Simulation summary

We ran SevenNet-l3i5 (machine-learned potential) on chalcopyrite SnMgP2 (+3.6% uniaxial strain along [110]) and found that its energy relative to the unstrained cell is 7.013 meV/atom and its uniaxial stress, positive in tension is 2.444 GPa.

We ran LAK on Zr2N2O in #139 (-0.8% biaxial strain in the (001) plane) and found that its volume is 18.0 Å³ per atom.